CrGeO4 (I41md), neutral Ge monovacancy, 36-atom cell, μi = μi(pure element) / r²SCAN (remark: doubtful) / E_form 8.04 eV
AlPd3Sc2 (P-3m1), substitutional Cd impurity at the Al site, substitution level 1/8 / r²SCAN / ΔE_sub 0.67 eV
PdCuAl2 (Fm-3m), Co substituting for Pd, 1 in 8 / HSE / electronic DOS in a window of about ±0.4 eV centered on the Fermi energy 0.186 states/eV per atom
Y8Sb3PTe4 (R-3m), neutral Y vacancy (next to 3 Sb and 3 Te), 32-atom cell / r²SCAN / mean radial displacement of the defect's first coordination shell (positive outward) -0.061 Å / maximum host-atom displacement 0.083 Å
cobalt sesquiselenide (R-3c), (0001) facet, t_film = 7.7 Å / PBEsol+DMFT / largest local d moment surviving at long times in the paramagnet 0.086 μB / largest instantaneous d-shell moment m_inst 1.353 μB / mass enhancement m*/m 1.232
caesium selenide (Fdd2), (010) facet, t_film = 14.4 Å / HISS (remark: doubtful: it includes the strain energy of another functional's geometry) / surface energy γ 0.06 J/m2
Ni14CrNb (P4/mmm), substitutional Zn impurity at the Ni site (site 1 of 5), substitution level 1/28 / GGA-PBEsol / a 4.986 Å / lattice parameter c 6.988 Å / average distance from the dopant site to its 12 nearest neighbors 2.517 Å / atomic volume change ΔΩ/Ω0 0.583 %
ordered Bi2S0.5Te2Se0.5 (Cm) / HSE06+D3 / average distance from Te to its 3 nearest neighbors 3.071 Å / average distance from Se to its 3 nearest neighbors 3.081 Å